DFT results

We ran r²SCAN on Ca2MgAg4Zn3 (P-4m2) and found that its (ρλ)_max (worst transport axis) is 13.1 ×10⁻¹⁶ Ω m².
We ran r2SCAN+rVV10 on the Ba-Au compound Ba3Au (Cmcm) and found that its (ρλ)_max (worst transport axis) is 44.3 ×10⁻¹⁶ Ω m² and its degree of spin polarization of the current is 21 %.
When Sc2CoPtGa4 (Amm2) is calculated with r²SCAN, the (ρλ)_max (worst transport axis) is 28.5 ×10⁻¹⁶ Ω m².
We ran r²SCAN on the Ti-Nb-Bi compound Ti5NbBi2 (P-4m2) and found that its (ρλ)_max (worst transport axis) is 27.4 ×10⁻¹⁶ Ω m² and its degree of spin polarization of the current is 15 %.
We ran r²SCAN on the strontium palladium phosphide Sr2PdP3 (P21/c) and found that its (ρλ)_max (worst transport axis) is 89.4 ×10⁻¹⁶ Ω m².
When the W-Al compound WAl (P4/nmm) is calculated with r²SCAN, the (ρλ)_max (worst transport axis) is 30.5 ×10⁻¹⁶ Ω m².
We ran r²SCAN on the Y-Mg-Ru compound Y5Mg4Ru4 (I4/m) and found that its (ρλ)_max (worst transport axis) is 31.1 ×10⁻¹⁶ Ω m².
We ran r2SCAN+U on the bismuth magnesium nickel oxide BiMgNi2O6 (R3) and found that its (ρλ)_max (worst transport axis) is 44.6 ×10⁻¹⁶ Ω m² and its degree of spin polarization of the current is 100 %.